Relaxed structures from a DFT study of these cases:
- a Si vacancy with added H near the interface of nitrided SiO2 on 4H-SiC(11-20)
- a Si vacancy near the interface of nitrided SiO2 on 4H-SiC(11-20)

They can include metastable forms and reference structures, such as a clean host or a free molecule. Learned potentials proposed many of the starting structures, and made any amorphous part.

A periodic cell (C68H5N12O60Si106, charge -3), relaxed in r2SCAN:
251
Lattice="10.6618 0 0 0 10.0772 0 0.2082 1.0451 27.3764" pbc="T T T"
Si 2.634 0.17 0.605
C 2.719 2.132 0.558
Si 0.943 2.882 0.643
Si 8.012 0.403 0.734
Si 9.948 5.387 0.69
Si 6.195 7.817 0.713
C 6.3 9.691 0.695
Si 6.262 2.855 0.787
N 0.874 4.646 0.845
Si 4.585 5.288 0.782
Si 0.935 7.841 0.775
N 1.003 9.606 0.84
N 7.85 2.155 0.9
N 6.21 4.608 0.887
N 4.618 7.041 0.892
N 10.007 7.139 0.886
C 0.036 2.129 2.126
C 8.93 4.669 2.118
C 7.204 7.173 2.136
C 3.616 9.661 2.12
C 8.96 9.702 2.15
Si 0.074 0.239 2.176
Si 5.374 0.265 2.204
C 5.343 2.148 2.237
Si 3.579 2.747 2.211
Si 8.906 2.779 2.183
C 3.579 4.644 2.214
Si 1.815 5.274 2.21
Si 7.16 5.286 2.202
C 1.873 7.155 2.212
Si 3.644 7.754 2.212
Si 8.978 7.8 2.184
Si 2.716 0.221 3.721
Si 8.066 0.25 3.745
C 2.688 2.12 3.72
C 8.06 2.154 3.744
Si 0.913 2.755 3.733
C 0.931 4.647 3.742
C 6.282 4.664 3.75
Si 9.818 5.286 3.738
C 9.828 7.187 3.739
Si 6.297 7.802 3.734
C 0.935 9.689 3.732
C 6.283 9.695 3.718
Si 6.266 2.771 3.771
Si 4.492 5.277 3.771
C 4.515 7.178 3.755
Si 0.955 7.796 3.762
C 7.175 7.181 5.249
Si 0.057 0.241 5.294
Si 5.392 0.244 5.283
C 0.045 2.136 5.268
C 5.377 2.139 5.278
Si 3.596 2.755 5.287
Si 8.932 2.765 5.303
C 3.6 4.644 5.283
C 8.935 4.654 5.268
Si 1.823 5.276 5.298
Si 7.159 5.288 5.301
C 1.839 7.174 5.277
Si 3.619 7.799 5.299
Si 8.947 7.802 5.295
C 3.611 9.689 5.255
C 8.942 9.692 5.27
C 2.711 2.136 6.811
C 8.044 2.142 6.822
Si 0.934 2.761 6.831
Si 6.266 2.767 6.838
C 0.936 4.649 6.817
C 6.273 4.655 6.819
Si 4.498 5.282 6.84
Si 9.823 5.287 6.837
C 4.505 7.177 6.811
C 9.834 7.179 6.811
Si 0.948 7.798 6.835
Si 6.282 7.805 6.811
C 0.944 9.689 6.818
C 6.273 9.693 6.798
Si 2.721 10.318 6.829
Si 8.05 10.322 6.837
C 5.376 2.135 8.34
C 1.851 7.176 8.337
C 7.16 7.189 8.304
C 3.61 9.69 8.348
C 10.706 2.136 8.35
Si 3.606 2.762 8.376
Si 8.927 2.766 8.391
C 3.604 4.65 8.353
C 8.933 4.654 8.357
Si 1.83 5.282 8.373
Si 7.157 5.305 8.387
Si 3.625 7.799 8.377
Si 8.937 7.796 8.379
C 8.94 9.69 8.353
Si 5.393 10.317 8.37
Si 10.712 10.318 8.386
C 2.707 2.138 9.896
C 8.038 2.137 9.909
Si 0.931 2.757 9.912
Si 6.256 2.776 9.902
C 0.935 4.645 9.888
C 6.266 4.645 9.886
Si 4.508 5.286 9.913
Si 9.813 5.295 9.924
C 4.511 7.18 9.893
C 9.867 7.182 9.873
Si 0.955 7.796 9.893
Si 6.314 7.788 9.939
C 0.948 9.687 9.909
C 6.276 9.69 9.872
Si 2.723 10.318 9.92
Si 8.044 10.314 9.927
C 7.266 7.104 11.262
C 10.709 2.12 11.431
C 5.364 2.174 11.396
Si 3.601 2.776 11.449
C 8.932 4.625 11.445
C 3.612 4.658 11.428
Si 1.836 5.276 11.431
Si 7.159 5.335 11.447
C 1.843 7.179 11.402
Si 8.908 7.78 11.442
C 3.607 9.702 11.44
C 8.937 9.686 11.44
Si 8.922 2.75 11.485
Si 3.632 7.804 11.453
Si 5.422 10.327 11.451
Si 10.699 10.297 11.479
C 6.277 9.862 12.93
C 2.667 2.144 13.023
C 8.048 2.138 13.046
Si 0.896 2.719 13.004
Si 6.257 2.769 12.986
C 0.933 4.625 12.965
C 6.281 4.668 13.021
Si 4.509 5.294 12.998
Si 9.833 5.286 12.961
C 4.474 7.152 13.002
C 9.869 7.165 12.956
H 5.513 7.515 12.986
Si 0.965 7.776 12.971
Si 2.707 10.332 12.995
Si 8.011 10.267 13.021
C 0.95 9.668 13.065
N 1.994 7.104 14.237
N 10.599 1.988 14.319
N 5.209 2.186 14.277
N 3.491 4.626 14.309
Si 5.365 10.469 14.311
Si 3.646 2.884 14.45
Si 1.892 5.369 14.395
N 9.004 9.569 14.358
Si 9.017 2.771 14.523
Si 7.262 5.425 14.502
Si 3.581 7.828 14.457
Si 8.882 7.773 14.485
C 3.651 9.694 14.474
Si 10.572 10.311 14.53
C 9.038 4.647 14.555
N 7.39 7.068 14.604
H 3.134 10.062 15.369
O 6.309 10.203 15.606
O 0.97 5.097 15.738
O 9.859 7.14 15.732
H 8.457 2.259 15.801
O 6.471 4.737 15.796
Si 10.032 5.518 15.873
O 4.119 7.318 15.923
O 3.109 2.519 15.988
O 0.446 9.909 16.079
Si 6.404 9.997 17.146
O 4.158 4.664 17.151
Si 5.761 4.988 17.182
Si 3.329 3.308 17.384
O 9.577 5.068 17.396
Si 4.674 7.551 17.398
O 7.808 9.342 17.573
O 5.867 6.507 17.723
O 5.191 9.06 17.658
Si 0.543 9.95 17.685
O 6.424 1.341 17.892
O 1.911 3.578 18.103
O 0.415 1.413 18.163
O 1.965 9.394 18.249
O 6.388 3.973 18.29
O 4.2 2.469 18.497
O 3.496 7.308 18.507
O 10.104 9.144 18.598
Si 5.803 2.542 18.726
Si 0.954 2.655 19.006
Si 9.899 5.018 18.953
Si 8.542 9.289 18.988
O 0.465 6.029 19.324
Si 2.774 8.491 19.314
O 10.334 3.535 19.454
O 7.909 8.034 19.802
O 8.653 5.49 19.906
O 8.271 10.583 19.957
O 3.928 9.352 20.063
O 1.818 2.162 20.293
O 6.264 2.33 20.264
O 1.821 7.9 20.504
Si 0.687 6.786 20.729
Si 8.461 6.866 20.747
Si 7.198 1.204 20.947
O 9.927 7.396 21.237
Si 4.561 9.786 21.467
O 6.148 10.142 21.475
Si 2.355 1.834 21.752
O 3.747 1.037 21.887
O 1.06 5.719 21.91
O 7.493 6.628 22.024
O 8.057 1.96 22.116
O 1.175 0.978 22.482
O 4.305 8.579 22.524
O 2.647 3.167 22.637
O 9.693 4.118 22.644
O 7.013 4.223 22.935
Si 8.334 3.275 23.021
Si 0.19 5.162 23.156
Si 6.858 5.804 23.274
O 5.318 6.31 23.54
Si 4.945 7.886 23.826
O 10.184 6.369 23.973
O 6.397 8.537 24.047
Si 1.027 10.845 24.074
Si 2.315 3.393 24.202
O 1.202 4.546 24.251
O 10.138 10.718 24.442
O 1.916 9.588 24.522
O 8.592 2.79 24.557
O 7.695 5.99 24.66
O 1.646 2.061 24.829
O 8.887 8.264 25.041
O 7.563 10.528 24.997
O 3.603 3.749 25.09
Si 9.101 6.663 25.116
O 4.01 8.223 25.121
Si 8.895 1.338 25.192
Si 7.431 8.94 25.193
Si 2.856 9.173 25.773
Si 4.04 3.995 26.628
O 9.538 6.127 26.575
O 6.898 8.407 26.61
O 3.396 10.494 26.605
O 9.162 1.321 26.774
O 5.595 3.478 26.823
H 0.416 3.621 26.776
O 4.112 5.625 26.838
O 1.887 8.369 26.786
H 5.969 11.086 27.182

A periodic cell (C68H5N12O60Si106, charge -3), relaxed in r2SCAN:
251
Lattice="10.6618 0 0 0 10.0772 0 0.2082 1.0451 27.3764" pbc="T T T"
Si 2.635 0.17 0.607
C 2.72 2.132 0.559
Si 0.944 2.882 0.644
Si 8.013 0.404 0.736
Si 9.949 5.387 0.691
Si 6.196 7.817 0.714
C 6.301 9.692 0.697
Si 6.263 2.855 0.789
N 0.876 4.646 0.846
Si 4.585 5.288 0.783
Si 0.936 7.841 0.776
N 1.004 9.606 0.841
N 7.851 2.155 0.902
N 6.211 4.608 0.889
N 4.619 7.042 0.893
N 10.008 7.139 0.887
C 0.037 2.129 2.127
C 8.931 4.669 2.119
C 7.204 7.173 2.137
C 3.617 9.661 2.122
Si 0.075 0.239 2.177
Si 5.375 0.265 2.206
C 5.344 2.148 2.24
Si 3.58 2.748 2.212
Si 8.907 2.779 2.184
C 3.58 4.644 2.214
Si 1.816 5.274 2.211
Si 7.16 5.286 2.203
C 1.874 7.155 2.213
Si 3.645 7.754 2.212
Si 8.979 7.8 2.185
C 8.961 9.703 2.151
Si 2.717 0.221 3.722
Si 8.067 0.251 3.746
C 2.69 2.121 3.721
C 8.061 2.154 3.745
Si 0.914 2.755 3.734
C 0.932 4.648 3.743
Si 9.819 5.286 3.739
C 9.829 7.188 3.74
Si 6.297 7.802 3.735
C 0.936 9.69 3.733
C 6.283 9.695 3.72
Si 6.267 2.771 3.773
C 6.283 4.664 3.751
Si 4.492 5.277 3.772
C 4.515 7.178 3.754
Si 0.955 7.796 3.762
Si 0.058 0.242 5.296
Si 5.392 0.244 5.284
C 0.046 2.136 5.269
C 5.378 2.139 5.281
Si 3.597 2.755 5.289
Si 8.934 2.766 5.303
C 3.601 4.644 5.283
C 8.936 4.655 5.269
Si 1.823 5.277 5.298
Si 7.16 5.288 5.303
C 1.839 7.174 5.277
C 7.175 7.181 5.251
Si 3.619 7.798 5.299
Si 8.947 7.802 5.296
C 3.612 9.689 5.256
C 8.943 9.692 5.272
C 2.713 2.135 6.812
C 8.046 2.142 6.824
Si 0.937 2.762 6.832
Si 6.268 2.768 6.84
C 0.938 4.649 6.817
C 6.274 4.655 6.82
Si 4.497 5.282 6.84
Si 9.825 5.287 6.838
C 4.504 7.177 6.81
C 9.834 7.18 6.811
Si 0.949 7.798 6.836
Si 6.28 7.803 6.812
C 0.945 9.689 6.819
C 6.275 9.693 6.8
Si 2.722 10.318 6.83
Si 8.051 10.322 6.837
C 5.379 2.136 8.347
C 1.851 7.176 8.336
C 7.158 7.189 8.306
C 3.612 9.689 8.349
C 10.71 2.137 8.352
Si 3.607 2.764 8.377
Si 8.932 2.768 8.389
C 3.605 4.649 8.351
C 8.934 4.655 8.357
Si 1.832 5.284 8.375
Si 7.157 5.305 8.39
Si 3.626 7.795 8.381
Si 8.934 7.794 8.378
C 8.941 9.69 8.355
Si 5.391 10.317 8.368
Si 10.715 10.318 8.387
C 2.712 2.135 9.9
C 8.043 2.137 9.909
Si 0.935 2.761 9.914
Si 6.265 2.779 9.905
C 0.938 4.646 9.889
C 6.269 4.647 9.892
Si 4.507 5.288 9.914
Si 9.818 5.296 9.925
C 4.51 7.177 9.889
C 9.866 7.184 9.867
Si 0.955 7.794 9.895
Si 6.307 7.78 9.942
C 0.949 9.689 9.909
C 6.277 9.69 9.876
Si 2.725 10.314 9.921
Si 8.05 10.315 9.924
C 7.276 7.122 11.266
C 10.71 2.125 11.433
C 5.383 2.165 11.417
C 8.931 4.63 11.449
C 3.621 4.652 11.422
Si 1.847 5.287 11.432
C 1.832 7.184 11.393
Si 8.921 7.777 11.438
C 3.611 9.698 11.443
C 8.943 9.691 11.443
Si 5.395 10.338 11.417
Si 3.603 2.782 11.453
Si 8.923 2.756 11.478
Si 7.156 5.352 11.456
Si 3.654 7.774 11.493
Si 10.712 10.302 11.479
C 2.67 2.147 13.023
C 8.03 2.131 13.046
Si 0.9 2.732 13.004
Si 6.261 2.817 12.989
C 0.939 4.633 12.967
C 6.28 4.686 13.024
Si 9.841 5.291 12.962
Si 4.504 5.366 12.992
C 4.416 7.144 12.98
C 9.874 7.17 12.955
Si 0.977 7.771 12.981
H 6.181 8.714 13.036
C 6.279 9.813 12.951
Si 2.712 10.332 12.996
Si 8.067 10.286 13.027
C 0.956 9.672 13.065
N 10.594 1.996 14.315
N 5.215 2.182 14.259
N 3.496 4.633 14.311
N 1.948 7.127 14.295
Si 3.643 2.903 14.443
Si 1.897 5.386 14.404
Si 3.599 7.798 14.408
N 9.019 9.575 14.362
Si 5.331 10.498 14.36
Si 9.014 2.778 14.529
Si 7.255 5.453 14.496
Si 8.906 7.768 14.489
C 3.652 9.689 14.476
Si 10.591 10.319 14.532
C 9.032 4.653 14.552
N 7.403 7.097 14.603
H 3.118 10.036 15.37
O 6.328 10.201 15.601
O 0.969 5.071 15.741
O 9.866 7.133 15.741
H 8.451 2.26 15.802
O 6.466 4.761 15.79
Si 10.039 5.509 15.875
O 4.12 7.312 15.903
O 3.134 2.511 15.986
O 0.455 9.918 16.081
Si 6.403 9.992 17.15
O 4.158 4.666 17.155
Si 5.758 4.999 17.179
Si 3.334 3.306 17.382
O 9.576 5.061 17.398
Si 4.66 7.551 17.375
O 5.178 9.066 17.637
O 7.803 9.333 17.576
O 5.857 6.517 17.726
Si 0.544 9.955 17.688
O 6.425 1.343 17.882
O 1.913 3.566 18.097
O 0.398 1.416 18.165
O 6.393 3.976 18.277
O 1.967 9.414 18.261
O 4.206 2.471 18.498
O 3.483 7.314 18.489
O 10.104 9.139 18.591
Si 5.81 2.546 18.719
Si 0.953 2.653 19.005
Si 9.901 5.019 18.955
Si 8.544 9.285 18.988
O 0.466 6.032 19.322
Si 2.777 8.494 19.311
O 10.34 3.539 19.46
O 7.911 8.033 19.806
O 8.655 5.49 19.909
O 8.274 10.582 19.953
O 3.94 9.343 20.06
O 1.818 2.156 20.29
O 6.276 2.333 20.255
O 1.825 7.902 20.502
Si 0.691 6.788 20.728
Si 8.465 6.865 20.75
Si 7.204 1.206 20.944
O 9.931 7.397 21.237
Si 4.566 9.783 21.465
O 6.152 10.147 21.473
Si 2.355 1.83 21.75
O 3.746 1.032 21.881
O 1.063 5.721 21.909
O 7.497 6.627 22.028
O 8.063 1.961 22.113
O 1.175 0.976 22.482
O 4.313 8.578 22.524
O 2.65 3.163 22.636
O 9.697 4.119 22.644
O 7.018 4.222 22.936
Si 8.339 3.275 23.021
Si 0.194 5.163 23.156
Si 6.862 5.803 23.276
O 5.322 6.309 23.543
Si 4.949 7.886 23.828
O 10.188 6.369 23.975
O 6.401 8.536 24.049
Si 1.029 10.844 24.075
Si 2.318 3.392 24.2
O 1.207 4.546 24.249
O 10.142 10.715 24.446
O 1.92 9.588 24.522
O 8.598 2.788 24.555
O 7.699 5.988 24.662
O 1.647 2.061 24.829
O 8.89 8.263 25.044
O 7.566 10.527 24.998
O 3.605 3.747 25.09
Si 9.105 6.663 25.118
O 4.014 8.223 25.122
Si 8.899 1.337 25.193
Si 7.434 8.939 25.195
Si 2.859 9.173 25.774
Si 4.042 3.994 26.629
O 9.541 6.126 26.577
O 6.901 8.408 26.612
O 3.398 10.494 26.607
O 9.164 1.323 26.776
O 5.596 3.478 26.825
H 0.417 3.621 26.777
O 4.114 5.624 26.839
O 1.889 8.369 26.787
H 5.97 11.086 27.185

A periodic cell (C68H5N12O60Si106, charge -2, net moment 1 μB), relaxed in r2SCAN:
251
Lattice="10.6618 0 0 0 10.0772 0 0.2082 1.0451 27.3764" pbc="T T T"
Si 2.634 0.173 0.603
C 2.72 2.135 0.56
Si 0.944 2.885 0.641
Si 8.013 0.406 0.732
Si 9.947 5.39 0.687
Si 6.196 7.82 0.715
C 6.3 9.694 0.699
Si 6.263 2.858 0.786
N 0.874 4.649 0.849
Si 4.585 5.291 0.782
Si 0.935 7.844 0.775
N 1.003 9.609 0.845
N 7.85 2.157 0.904
N 6.21 4.611 0.893
N 4.62 7.044 0.9
N 10.007 7.141 0.893
C 0.037 2.132 2.129
C 8.931 4.672 2.121
C 7.203 7.176 2.147
C 3.616 9.664 2.124
Si 0.074 0.242 2.174
Si 5.374 0.268 2.203
C 5.344 2.151 2.241
Si 3.579 2.75 2.208
Si 8.907 2.782 2.181
C 3.58 4.647 2.217
Si 1.816 5.277 2.209
Si 7.161 5.289 2.202
C 1.872 7.158 2.217
Si 3.644 7.757 2.212
Si 8.978 7.804 2.184
C 8.96 9.705 2.153
Si 2.716 0.224 3.717
Si 8.066 0.253 3.741
C 2.689 2.123 3.723
C 8.06 2.157 3.747
Si 0.914 2.757 3.73
C 0.931 4.65 3.745
Si 9.818 5.288 3.735
C 9.828 7.19 3.745
Si 6.296 7.805 3.737
C 0.935 9.692 3.736
C 6.283 9.697 3.722
Si 6.267 2.773 3.768
C 6.282 4.667 3.755
Si 4.491 5.28 3.769
C 4.514 7.181 3.761
Si 0.955 7.799 3.761
Si 0.057 0.244 5.291
Si 5.391 0.246 5.278
C 0.045 2.139 5.271
C 5.377 2.142 5.282
Si 3.596 2.757 5.283
Si 8.934 2.767 5.299
C 3.6 4.647 5.287
C 8.935 4.657 5.271
Si 1.822 5.278 5.295
Si 7.16 5.29 5.299
C 1.838 7.176 5.283
C 7.173 7.184 5.266
Si 3.617 7.802 5.297
Si 8.947 7.805 5.294
C 3.611 9.691 5.258
C 8.942 9.695 5.274
C 2.711 2.139 6.814
C 8.044 2.144 6.825
Si 0.935 2.762 6.827
Si 6.266 2.768 6.832
C 0.937 4.651 6.82
C 6.272 4.657 6.823
Si 4.494 5.283 6.837
Si 9.825 5.287 6.831
C 4.501 7.179 6.82
C 9.832 7.181 6.817
Si 0.947 7.802 6.832
Si 6.277 7.807 6.817
C 0.944 9.691 6.821
C 6.273 9.695 6.802
Si 2.719 10.322 6.823
Si 8.051 10.325 6.83
C 5.376 2.142 8.343
C 1.841 7.177 8.346
C 7.163 7.187 8.331
C 3.608 9.694 8.35
C 10.707 2.138 8.353
Si 3.603 2.765 8.373
Si 8.929 2.764 8.384
C 3.604 4.654 8.358
C 8.934 4.654 8.357
Si 1.828 5.283 8.371
Si 7.159 5.295 8.378
Si 3.616 7.804 8.374
Si 8.941 7.803 8.372
C 8.941 9.693 8.355
Si 5.387 10.327 8.359
Si 10.715 10.32 8.381
C 2.706 2.139 9.899
C 8.039 2.139 9.911
Si 0.93 2.757 9.91
Si 6.258 2.773 9.899
C 0.934 4.646 9.891
C 6.271 4.654 9.892
Si 4.502 5.286 9.911
Si 9.817 5.284 9.918
C 4.506 7.184 9.898
C 9.847 7.178 9.881
Si 0.953 7.799 9.898
Si 6.279 7.821 9.905
C 0.946 9.688 9.912
C 6.275 9.701 9.867
Si 2.722 10.32 9.917
Si 8.05 10.319 9.919
C 7.28 7.112 11.257
C 10.709 2.125 11.434
C 5.365 2.175 11.396
Si 3.596 2.774 11.45
C 8.929 4.632 11.447
C 3.61 4.657 11.428
Si 1.833 5.274 11.433
C 1.842 7.178 11.404
C 3.608 9.703 11.441
C 8.945 9.694 11.44
Si 5.415 10.333 11.437
Si 8.922 2.745 11.483
Si 7.149 5.284 11.466
Si 3.626 7.807 11.456
Si 8.964 7.808 11.458
Si 10.712 10.306 11.482
C 6.289 9.846 12.907
C 2.668 2.142 13.025
C 8.045 2.136 13.046
Si 0.896 2.718 13.01
Si 6.255 2.761 12.985
C 0.933 4.624 12.967
C 6.271 4.664 13.023
Si 4.493 5.287 13
Si 9.838 5.285 12.97
C 4.47 7.145 13
C 9.885 7.167 12.958
H 5.506 7.506 13.021
Si 0.98 7.779 12.977
Si 2.71 10.332 12.999
Si 8.026 10.27 13.021
C 0.954 9.67 13.068
N 1.996 7.1 14.241
N 10.596 1.988 14.319
N 5.214 2.164 14.267
N 3.49 4.617 14.31
Si 5.37 10.447 14.313
Si 1.89 5.364 14.404
N 9.01 9.569 14.353
Si 9.015 2.768 14.531
Si 3.648 2.872 14.457
Si 7.265 5.423 14.495
N 7.391 7.072 14.497
Si 3.581 7.821 14.466
Si 8.89 7.777 14.478
C 3.657 9.685 14.471
Si 10.58 10.312 14.542
C 9.034 4.646 14.556
H 3.152 10.056 15.373
O 6.327 10.167 15.588
O 0.962 5.099 15.74
O 9.829 7.133 15.734
H 8.447 2.256 15.802
O 6.465 4.77 15.788
Si 10.025 5.512 15.888
O 4.132 7.31 15.917
O 3.119 2.51 15.989
O 0.45 9.902 16.078
O 4.157 4.66 17.141
Si 6.407 9.994 17.142
Si 5.757 4.993 17.186
Si 3.331 3.303 17.391
O 9.568 5.063 17.4
Si 4.669 7.554 17.404
O 5.182 9.069 17.642
O 7.805 9.334 17.571
O 5.866 6.513 17.722
Si 0.544 9.95 17.692
O 6.425 1.354 17.851
O 1.909 3.57 18.096
O 0.411 1.414 18.152
O 1.968 9.398 18.249
O 6.394 3.972 18.274
O 4.207 2.468 18.496
O 3.486 7.309 18.497
O 10.101 9.137 18.589
Si 5.813 2.539 18.716
Si 0.952 2.651 19.007
Si 9.893 5.015 18.963
Si 8.54 9.28 18.99
O 0.458 6.028 19.321
Si 2.771 8.491 19.32
O 10.331 3.53 19.449
O 7.904 8.025 19.796
O 8.644 5.485 19.909
O 8.271 10.578 19.95
O 3.935 9.34 20.062
O 6.277 2.321 20.247
O 1.818 2.156 20.288
O 1.815 7.899 20.5
Si 0.682 6.784 20.731
Si 8.455 6.862 20.752
Si 7.203 1.199 20.949
O 9.921 7.395 21.233
Si 4.563 9.782 21.469
O 6.15 10.14 21.472
Si 2.356 1.831 21.75
O 3.748 1.034 21.876
O 1.056 5.715 21.907
O 7.486 6.627 22.027
O 8.058 1.958 22.114
O 1.176 0.975 22.48
O 4.306 8.579 22.528
O 2.649 3.165 22.633
O 9.691 4.116 22.643
O 7.012 4.221 22.934
Si 8.333 3.273 23.022
Si 0.189 5.159 23.157
Si 6.854 5.801 23.278
O 5.316 6.308 23.546
Si 4.944 7.884 23.831
O 10.184 6.367 23.974
O 6.396 8.535 24.054
Si 1.027 10.844 24.073
Si 2.316 3.392 24.198
O 1.203 4.544 24.25
O 10.139 10.718 24.444
O 1.915 9.587 24.525
O 8.591 2.789 24.558
O 7.694 5.987 24.663
O 1.649 2.06 24.828
O 8.888 8.262 25.045
O 7.563 10.527 25.006
O 3.603 3.75 25.09
Si 9.101 6.661 25.115
O 4.011 8.222 25.127
Si 8.896 1.338 25.192
Si 7.433 8.938 25.197
Si 2.856 9.172 25.772
Si 4.041 3.997 26.625
O 9.537 6.127 26.578
O 6.904 8.406 26.619
O 3.396 10.494 26.61
O 9.165 1.324 26.777
O 5.596 3.48 26.826
H 0.413 3.622 26.778
O 4.112 5.627 26.842
O 1.889 8.37 26.792
H 5.97 11.086 27.185
